DFT results

| formula | case | method | remark | result |
|---|---|---|---|---|
| magnesium in place of an zirconium atom in amorphous Ni50Zr50 | averaged over sites | RPBE on r2SCAN geometries | not checked against measurements; a learned potential made the glass; only 2 sites gave a value; sites were chosen for an easy hop of the host's atom | binding energy of the solute–V_Zr pair at neighbouring sites (positive = bound) 0.01 eV; vacancy exchange barrier with a neighboring Zr vacancy 0.20 eV |
| Sn on Zr's site in amorphous ZrB2 | mean over sites | r²SCAN | not checked against measurements; a learned potential made the glass; some hops differ from the host atom's; sites were chosen for an easy hop of the host's atom | binding energy of the solute–V_Zr pair at neighbouring sites (positive = bound) 0.31 eV |
| Pd on Zr's site in amorphous ZrB2 | mean over sites | RPBE on r2SCAN geometries | not checked against measurements; a learned potential made the glass; some hops differ from the host atom's; sites were chosen for an easy hop of the host's atom | binding energy of the solute–V_Zr pair at neighbouring sites (positive = bound) 0.26 eV |
| Ge on Zr's site in amorphous Ru50Zr50 | mean over sites | r²SCAN | not checked against measurements; a learned potential made the glass; only 1 site gave a value; sites were chosen for an easy hop of the host's atom | binding energy of the solute–V_Zr pair at neighbouring sites (positive = bound) 0.09 eV; vacancy exchange barrier with a neighboring Zr vacancy 0.22 eV |